Ba2ScPt4Ga3 [P-4m2] was studied in r²SCAN, where its elastic stiffness constant C11 equals 117 GPa, its elastic stiffness constant C12 equals 56.1 GPa, its elastic stiffness constant C13 equals 74.3 GPa, its elastic stiffness constant C33 equals 107 GPa, its elastic stiffness constant C44 equals 32.2 GPa and its elastic stiffness constant C66 equals 5.7 GPa. Within r²SCAN, Cu2CaSi [R-3m, No. 166] is found to have an elastic stiffness constant C11 of 200 GPa, an elastic stiffness constant C12 of 54.2 GPa, an elastic stiffness constant C13 of 25.2 GPa, an elastic stiffness constant C33 of 104 GPa, an elastic stiffness constant C44 of 15.7 GPa and an elastic stiffness constant C14 of 5.8 GPa. Within r2SCAN+U, RhMnNi2O6 [R3, No. 146] is found to have an elastic stiffness constant C11 of 339 GPa, an elastic stiffness constant C12 of 147 GPa, an elastic stiffness constant C13 of 152 GPa, an elastic stiffness constant C33 of 303 GPa, an elastic stiffness constant C44 of 125 GPa and an elastic stiffness constant C14 of -10.8 GPa. Within r²SCAN, AlCu4Ti [Cmmm, No. 65] is found to have an elastic stiffness constant C11 of 313 GPa, an elastic stiffness constant C12 of 116 GPa, an elastic stiffness constant C13 of 33.4 GPa, an elastic stiffness constant C22 of 213 GPa, an elastic stiffness constant C23 of 132 GPa and an elastic stiffness constant C33 of 301 GPa. Cs2Te5 [Cmcm, No. 63] was studied in r2SCAN+rVV10, where its elastic stiffness constant C11 equals 26.9 GPa, its elastic stiffness constant C12 equals 5.9 GPa, its elastic stiffness constant C13 equals 17.7 GPa, its elastic stiffness constant C22 equals 33.4 GPa, its elastic stiffness constant C23 equals 6.2 GPa and its elastic stiffness constant C33 equals 38.4 GPa. Sn4Cu3MgCa2 [P-4m2, No. 115] was studied in r²SCAN, where its elastic stiffness constant C11 equals 84.9 GPa, its elastic stiffness constant C12 equals 43.7 GPa, its elastic stiffness constant C13 equals 55.7 GPa, its elastic stiffness constant C33 equals 97.7 GPa, its elastic stiffness constant C44 equals 29.3 GPa and its elastic stiffness constant C66 equals 34.8 GPa. NbS2Br2 [C2/m, No. 12] was studied in r2SCAN+rVV10, where its elastic stiffness constant C46 equals -0.3 GPa. Zn2RuMg8 [C2/m, No. 12] was studied in r²SCAN, where its elastic stiffness constant C44 equals 36.6 GPa, its elastic stiffness constant C55 equals 11.3 GPa, its elastic stiffness constant C66 equals 27.5 GPa, its elastic stiffness constant C15 equals -8.0 GPa, its elastic stiffness constant C25 equals 2.2 GPa and its elastic stiffness constant C35 equals 8.1 GPa. Al2La2I [P63/mmc, No. 194] was studied in r2SCAN+rVV10, where its elastic stiffness constant C11 equals 110 GPa, its elastic stiffness constant C12 equals 29.3 GPa, its elastic stiffness constant C13 equals 32.1 GPa, its elastic stiffness constant C33 equals 75.2 GPa and its elastic stiffness constant C44 equals 40.3 GPa. Within r²SCAN, AlCoGe [Pnma, No. 62] is found to have an elastic stiffness constant C44 of 58.2 GPa, an elastic stiffness constant C55 of 103 GPa and an elastic stiffness constant C66 of 80.4 GPa. C20H12CuN2O4 [C2/c, No. 15] was studied in r2SCAN+rVV10, where its elastic stiffness constant C46 equals -0.3 GPa. Within r2SCAN+U+rVV10, Mn3ZnO10 [P-1, No. 2] is found to have an elastic stiffness constant C44 of 5.3 GPa, an elastic stiffness constant C55 of 4.3 GPa, an elastic stiffness constant C66 of 82.6 GPa, an elastic stiffness constant C14 of -1.4 GPa, an elastic stiffness constant C15 of -1.0 GPa and an elastic stiffness constant C16 of 0.8 GPa. Al3Ga8In3 [Immm, No. 71] was studied in r²SCAN, where its elastic stiffness constant C44 equals 16.4 GPa and its elastic stiffness constant C55 equals 12.4 GPa. BaCoGa6 [P4/mmm] was studied in r²SCAN, where its elastic stiffness constant C11 equals 116 GPa, its elastic stiffness constant C12 equals 33.3 GPa, its elastic stiffness constant C13 equals 43.2 GPa, its elastic stiffness constant C33 equals 137 GPa, its elastic stiffness constant C44 equals 31.1 GPa and its elastic stiffness constant C66 equals 38.4 GPa. Within r²SCAN, InCuNiHf [P-3m1, No. 164] is found to have an elastic stiffness constant C11 of 237 GPa, an elastic stiffness constant C12 of 109 GPa, an elastic stiffness constant C13 of 90.3 GPa, an elastic stiffness constant C33 of 229 GPa, an elastic stiffness constant C44 of 61.8 GPa and an elastic stiffness constant C14 of -15.3 GPa. Within r²SCAN, Rh2GaBiS6 [P21/m, No. 11] is found to have an elastic stiffness constant C11 of 85.4 GPa, an elastic stiffness constant C12 of 35.1 GPa, an elastic stiffness constant C13 of 26.2 GPa, an elastic stiffness constant C22 of 171 GPa, an elastic stiffness constant C23 of 42.5 GPa and an elastic stiffness constant C33 of 108 GPa. Bi3In8 [C2/m, No. 12] was studied in r2SCAN+rVV10, where its elastic stiffness constant C11 equals 51.3 GPa, its elastic stiffness constant C12 equals 39.3 GPa, its elastic stiffness constant C13 equals 34.8 GPa, its elastic stiffness constant C22 equals 44.8 GPa, its elastic stiffness constant C23 equals 40.8 GPa and its elastic stiffness constant C33 equals 57.0 GPa. BaPdGa [P213] was studied in r²SCAN, where its elastic stiffness constant C11 equals 60.6 GPa, its elastic stiffness constant C12 equals 43.4 GPa and its elastic stiffness constant C44 equals 10.2 GPa. Fe2Y7Se2 [Imm2, No. 44] was studied in r²SCAN, where its elastic stiffness constant C11 equals 94.2 GPa, its elastic stiffness constant C12 equals 43.0 GPa, its elastic stiffness constant C13 equals 38.8 GPa, its elastic stiffness constant C22 equals 107 GPa, its elastic stiffness constant C23 equals 37.2 GPa and its elastic stiffness constant C33 equals 93.3 GPa. Co3FeLa2 [Cmcm, No. 63] was studied in r²SCAN, where its elastic stiffness constant C44 equals 22.0 GPa, its elastic stiffness constant C55 equals 18.4 GPa and its elastic stiffness constant C66 equals 25.5 GPa. ScSbSe3 [P21/m, No. 11] was studied in r2SCAN+rVV10, where its elastic stiffness constant C46 equals 0.0 GPa. Re2SbO6 [C2/c, No. 15] was studied in r²SCAN, where its elastic stiffness constant C11 equals 304 GPa, its elastic stiffness constant C12 equals 86.0 GPa, its elastic stiffness constant C13 equals 50.6 GPa, its elastic stiffness constant C22 equals 262 GPa, its elastic stiffness constant C23 equals 174 GPa and its elastic stiffness constant C33 equals 330 GPa. Within r2SCAN+rVV10, tolbachite (CuCl2) is found to have an elastic stiffness constant C46 of -1.2 GPa. Within r²SCAN, Pt3Ba2O8 [C2/m, No. 12] is found to have an elastic stiffness constant C11 of 146 GPa, an elastic stiffness constant C12 of 73.2 GPa, an elastic stiffness constant C13 of 94.7 GPa, an elastic stiffness constant C22 of 193 GPa, an elastic stiffness constant C23 of 101 GPa and an elastic stiffness constant C33 of 190 GPa. Co4Fe3Ge2 [P-3m1, No. 164] was studied in r²SCAN, where its elastic stiffness constant C11 equals 335 GPa, its elastic stiffness constant C12 equals 120 GPa, its elastic stiffness constant C13 equals 87.1 GPa, its elastic stiffness constant C33 equals 349 GPa, its elastic stiffness constant C44 equals 78.4 GPa and its elastic stiffness constant C14 equals -34.3 GPa. Ga3ZnTi2 [Cmmm, No. 65] was studied in r²SCAN, where its elastic stiffness constant C44 equals 95.0 GPa, its elastic stiffness constant C55 equals 97.5 GPa and its elastic stiffness constant C66 equals 70.6 GPa. Mg5PdPt4 [P4/mmm] was studied in r²SCAN, where its elastic stiffness constant C11 equals 225 GPa, its elastic stiffness constant C12 equals 67.8 GPa, its elastic stiffness constant C13 equals 108 GPa, its elastic stiffness constant C33 equals 158 GPa, its elastic stiffness constant C44 equals 83.2 GPa and its elastic stiffness constant C66 equals 63.2 GPa. Within r²SCAN, Ga4AuNi3La2 [P-4m2, No. 115] is found to have an elastic stiffness constant C11 of 156 GPa, an elastic stiffness constant C12 of 55.8 GPa, an elastic stiffness constant C13 of 101 GPa, an elastic stiffness constant C33 of 132 GPa, an elastic stiffness constant C44 of 39.3 GPa and an elastic stiffness constant C66 of 4.4 GPa. SnAl4Au3Sr2 [P-4m2, No. 115] was studied in r²SCAN, where its elastic stiffness constant C11 equals 125 GPa, its elastic stiffness constant C12 equals 38.6 GPa, its elastic stiffness constant C13 equals 62.0 GPa, its elastic stiffness constant C33 equals 116 GPa, its elastic stiffness constant C44 equals 33.0 GPa and its elastic stiffness constant C66 equals 26.5 GPa. Within r²SCAN, KYMo2O8 [Pbcn] is found to have an elastic stiffness constant C11 of 106 GPa, an elastic stiffness constant C12 of 20.8 GPa, an elastic stiffness constant C13 of 28.5 GPa, an elastic stiffness constant C22 of 32.4 GPa, an elastic stiffness constant C23 of 23.7 GPa and an elastic stiffness constant C33 of 71.7 GPa. C16H10AgClN4O6 [P-1, No. 2] was studied in r2SCAN+rVV10, where its elastic stiffness constant C11 equals 25.9 GPa, its elastic stiffness constant C12 equals 19.3 GPa, its elastic stiffness constant C13 equals 19.7 GPa, its elastic stiffness constant C22 equals 26.4 GPa, its elastic stiffness constant C23 equals 20.0 GPa and its elastic stiffness constant C33 equals 49.1 GPa. TlH2PO4 [P21/c, No. 14] was studied in r²SCAN, where its elastic stiffness constant C11 equals 47.5 GPa, its elastic stiffness constant C12 equals 22.2 GPa, its elastic stiffness constant C13 equals 25.0 GPa, its elastic stiffness constant C22 equals 57.1 GPa, its elastic stiffness constant C23 equals 8.5 GPa and its elastic stiffness constant C33 equals 41.3 GPa.